C15 NaPt2 / PET-OMat-S (machine-learned potential) / Hill shear modulus 55.62 GPa / isotropic Young's modulus in the Voigt–Reuss–Hill (VRH) scheme 144.5 GPa / elastic stiffness coefficient c11 178.1 GPa / elastic stiffness coefficient c12 90.57 GPa / elastic stiffness coefficient c44 65.30 GPa / Hill-averaged Poisson ratio 0.299